Computed values

[PET-MAD-S 1.6 (machine-learned potential)] SrMgZn (P31m), neutral Mg vacancy, 27-atom cell, from the pure elements: defect formation energy = 0.90 eV
[PET-OMat-S (machine-learned potential)] NbCo2Cu (Fm-3m), neutral Co vacancy, 32-atom cell, from the pure elements: defect formation energy = 1.02 eV
[HSE06] CaPt7Bi2P2 (I4/mmm), neutral P vacancy, 24-atom cell, from the pure elements (remark: doubtful: it includes the strain energy of another functional's geometry): defect formation energy = 3.51 eV
[r2SCAN] SrIrIn2Ga2 (Pmma), neutral Ir interstitial, 24-atom cell, from the pure elements: defect formation energy = 0.42 eV